Calculated properties

| Crystal | Space group | Functional | Lowest zone-center optical phonon frequency (negative if imaginary) [cm^-1] |
|---|---|---|---|
| NiAuAgIn | I-4m2 | MACE-MPA-0 (machine-learned potential) | 81.17 |